Simulation summary

Crystal & Functional & Remark & Result \\
\hline
CuAlS$_{2}$ (dopant: Zn, doping density: 10^18.5/cm³, growth: 950 °C at anion share 1 and Cu share 1) & our DFT code (r2SCAN) & - & decimal logarithm of the solubility in atoms per cubic centimetre 21.20; dopant supersaturation -0.677 eV \\
CuBr, doped with 10^15 cm⁻³ Li, grown at 150 °C with anion share 1 & HSE (33% exact exchange) defect energies with mass action & a lower limit & decimal logarithm of the solubility in atoms per cubic centimetre 21.50 \\
CuGaSe$_{2}$ (dopant: Zn, doping density: 10^20.7/cm³, growth: 650 °C at anion share 1 and Cu share 1) & VASP (PBEsol) & a lower limit & decimal logarithm of the solubility in atoms per cubic centimetre 21.50 \\